Simulation summary

a collision-limit estimate on r²SCAN-D4//PBE0-D3(BJ) predicts that the gas-phase reaction InF3(NHMe2) → InF3 + HNMe2 (remark: not checked against measurements) has a log10 of an upper bound on the high-pressure rate constant in s⁻¹ (200 °C) of 0.4, a log10 of an upper bound on the high-pressure rate constant in s⁻¹ (300 °C) of 3.4 and a log10 of an upper bound on the high-pressure rate constant in s⁻¹ (400 °C) of 5.6.
a collision-limit estimate on ωB97M(2)//PBE0-D3(BJ) gives the gas-phase reaction ScCp2(NHtBu) → ScCp2 + NHtBu (remark: not checked against measurements) a log10 of an upper bound on the high-pressure rate constant in s⁻¹ (200 °C) of -19.4, a log10 of an upper bound on the high-pressure rate constant in s⁻¹ (300 °C) of -12.4 and a log10 of an upper bound on the high-pressure rate constant in s⁻¹ (400 °C) of -7.5.